First-principles data

optB88-vdW//r²SCAN+rVV10 gives the reaction O-[C3H9Si]* + Ru(EtCp)2 → O-Ru(EtCp)* + [C3H9Si]EtCp (Ru(EtCp)2 = bis(ethylcyclopentadienyl)ruthenium) at a full inhibitor layer of (dimethylamino)trimethylsilane (bound by SiMe3(NMe2) + H* → SiC3H9* + C2H7N; 2.0 per nm²), less one molecule per cell, on β-Si3N4(0001) with 6.0 OH and 6.0 NH per nm² (1.50 nm² cell) (remark: not checked against measurements; from a constrained structure, not a true saddle; the slab has a lower form) an energy of the transition state with respect to the separated reactants of 4.40 eV and an activation barrier from the adsorbed state of 5.80 eV.
rev-vdW-DF2//r²SCAN+rVV10 gives the reaction O-H* + MoF6 → O-MoF5* + HF at a full inhibitor layer of trimethoxy(propyl)silane (bound by Si(nPr)(OMe)3 + H* → SiC5H13O2* + CH4O; 2.8 per nm²), less one molecule per cell, on amorphous SiO2 with 4.1×10¹⁴ OH/cm² (1.45 nm² surface unit cell) (remark: not checked against measurements; one patch of a glass that a learned potential made; the slab has a lower form) an energy of the transition state with respect to the separated reactants of 0.68 eV, an activation barrier from the adsorbed state of 1.13 eV, a final-state energy with products adsorbed, relative to reactants at infinite separation of 0.08 eV and a reaction energy from the separated reactants to the separated products of -0.06 eV.
r²SCAN+rVV10 predicts that the reaction Hf(NEtMe)4 → Hf(NEtMe)3* + NEtMe* (Hf(NEtMe)4 = tetrakis(ethylmethylamido)hafnium) at a full inhibitor layer of bis(dimethylamino)dimethylsilane (bound by SiMe2(NMe2)2 → SiC4H12N* + C2H6N*; 1.3 per nm²) on clean W(110) (1.48 nm² surface unit cell) (remark: not checked against measurements; an unconfirmed saddle; the inhibitors move aside, over an unknown barrier; the top may be a constrained point on the way into the layer) has an energy of the transition state with respect to the separated reactants of 1.69 eV, an activation barrier from the adsorbed state of 2.53 eV and an inhibitor-induced shift in transition-state energy (inhibited minus uninhibited surface, each at its best site) of 4.96 eV.
r²SCAN+rVV10 gives the reaction MoO2Cl2 → MoO2Cl* + Cl* at a full inhibitor layer of 3-hexyne (bound by hexyne → C6H9* + ½ H2; 3.2 per nm²), less one molecule per cell, on clean Ru(0001) (1.57 nm² surface unit cell) (remark: not checked against measurements; the top may be a constrained point on the way into the layer) an energy of the transition state with respect to the separated reactants of -0.67 eV.